binary-encounter-Bethe (BEB) theory on Hartree-Fock orbitals with an ωB97M-V threshold gives gaseous CHF2CHF2 (name: 1,1,2,2-tetrafluoroethane) (remark: not checked against measurements; its ionization threshold is unsure) a Maxwellian electron-impact ionization rate coefficient at Te = 2 eV of 1.7e-17 m³/s, a Maxwellian electron-impact ionization rate coefficient at Te = 3 eV of 2.5e-16 m³/s, a Maxwellian electron-impact ionization rate coefficient at Te = 5 eV of 2.9e-15 m³/s and a Maxwellian electron-impact ionization rate coefficient at Te = 10 eV of 2.6e-14 m³/s.
HSE06 (relaxed in HSE06) gives interstitial molecular O2 in amorphous In-Ga-Zn-O with In:Ga:Zn of 1:1:4 (at a site beside a void where it rests at charge 0 as a triplet O2 molecule, with O bonded to no metal, and O bonded to Zn at 2.38 Å) (remark: a learned potential made the glass; not checked against measurements, and a related check on crystals missed; one site in one model) an effective U of the defect of 0.32 eV.
DD-PBE0 gives interstitial H in amorphous Ga-Zn oxide (Ga:Zn = 1:1) (162-atom sample no. 1, Fermi level at the conduction band minimum, against ½H2) (remark: a learned potential made the glass; the activation energy is too high, to judge by measurements) an E_form,min + E_mig (long-range), charge +1 of 1.45 eV.
PBEsol on HSE06 geometries gives a Si dangling bond (backed by three O) (charge +1; 1.5 Å into the amorphous SiO2 from the interface; nearest its centre are Si at 0.0 Å, O at 1.6 Å and O at 1.6 Å) in a stack of model 2 of the SiO2/Si(001) interface (remark: atoms' shifts narrowly missed their lab check; one small model of the interface) a defect-induced initial-state ΔEB(Si 2p) for one atom at a distance of 0.0 Å from the defect center of 1.85 eV, a defect-induced initial-state O 1s binding-energy shift for one atom 1.6 Å from the defect center (lower-valued of 2 site types at that distance) of 0.97 eV, an average initial-state O 1s BE shift due to the defect for the 2 atoms in the higher-valued of 2 groups 1.6 Å from its center of 1.12 eV, a defect-induced initial-state ΔEB(O 1s) for one atom at a distance of 1.8 Å from the defect center of 2.51 eV, a defect-induced initial-state ΔEB(Si 2p) for one atom at a distance of 2.5 Å from the defect center of 1.34 eV and a defect-induced initial-state ΔEB(Si 2p) for one atom at a distance of 2.8 Å from the defect center of 0.75 eV.